Simulation summary

C20H16Br4FeS8Se8 (P-1), -0.5% [010] uniaxial strain / HSE06+D3(BJ) / theoretical bandgap: 0.00 eV
SnSi3O6 (R3), 50% unlike-species pairs, R3 ordering / DD-r2SCANH / theoretical bandgap: 2.31 eV
La2TaNbO8 (C2), under biaxial strain of +1.6% in the (100) plane, other dimensions fixed / HSE06 / theoretical bandgap: 5.47 eV
ScPd2Ni (P4/mmm), ferromagnetic configuration / WC / theoretical bandgap: 0.00 eV
NaMg2InSe4 (Aem2) / HSE06 / theoretical bandgap: 2.39 eV
Ba5Bi2OTe (P4/mmm) / HSE06 / theoretical bandgap: 1.00 eV
BeZn3TeS3 (R3m), 50% unlike-species pairs, Cm ordering / HSE06 / theoretical bandgap: 2.51 eV
NiCr2TiSe6 (R3) / MS0 / theoretical bandgap: 0.33 eV
Bi3SbSTe5 (R3m) / HSE06+D3(BJ) / theoretical bandgap: 0.80 eV
Cd2Hg2ZnSe3S2 (Cm), (100)-plane biaxial strain: +1% / PBEsol (remark: doubtful: the gap is so narrow that the bands may be crossed or inverted) / theoretical bandgap: 0.06 eV
ZrNbGa (I4/mmm), under uniaxial strain of +3% in the [110] direction, other dimensions fixed / PBEsol / theoretical bandgap: 0.00 eV
C6H11NSe5 (P1), P = 4 GPa / TPSSh / theoretical bandgap: 1.94 eV